Formula, Case, Method, Shortest Hf-Cu distance from the solute [Å], Bader charge of the Hf solute [e], Voronoi volume of the Hf solute [Å³]
Hf at the Σ13 (320)[001] symmetric tilt grain boundary in fcc Cu, "energetically preferred site, 0.69 nm² of boundary area per solute atom", DFT-r2SCAN, 2.72, 1.65, 14.7